According to mBEEF, MgYScAu2 (space group I-4m2, #119) has a density of states N(E) averaged over approximately EF ± 0.2 eV of 0.820 states/eV per atom.
At the r2SCAN level, 21R-SiC shows a low-frequency dielectric constant of 9.9. Experiment gives SiC (phase not stated) a static permittivity of 9.72 (300 K).
At the LDA level, ordered Cd0.25Hg0.75S0.5Te0.5 (space group R3m, #160) shows a bulk modulus B0 of 52 GPa.
According to PET-OMat-S (machine-learned potential), LaCu2Ga3 (space group P6/mmm, #191) (under biaxial strain of -1.6% in the (10-10) plane) (remark: without LO-TO splitting) has an ω_max(Γ) of 241 cm⁻¹.